Within MS-B86bl, rhombohedral Lu<sub>6</sub>MoO<sub>12</sub> (remark: doubtful) is found to have an electron effective mass of 2.65 m_0.

Mg<sub>6</sub>NAsBi<sub>2</sub> (Fm-3m) was studied in MACE-MPA-0 (machine-learned potential), where its min. optical phonon freq. at Γ (imag. as negative) equals -74.54 cm-1.